[DFT (PBEsol)] BaCdO₇P₂ in No. 2, N(O) (site 2 of 7), 1 in 28: total spin moment per cell = 1 μ_B, largest atomic spin magnetic moment = 0.447 μ_B
[DFT-LDA] GeSb₃ScTe₇ in No. 156, Si(Sb) (site 3 of 3), 1 in 9 (remark: doubtful): total spin moment per cell = 0.012 μ_B, largest atomic spin magnetic moment = 0.001 μ_B
[DFT (PBEsol)] Rb2Si2Se5 in C2/c, Br substituting for Se (site 2 of 6), 1 in 20: total spin moment per cell = 1 μ_B, largest atomic spin magnetic moment = 0.181 μ_B
[WC] B₂MnO₆Sr in No. 148, Se(O), 1 in 24: total spin moment per cell = 12 μ_B, largest atomic spin magnetic moment = 2.799 μ_B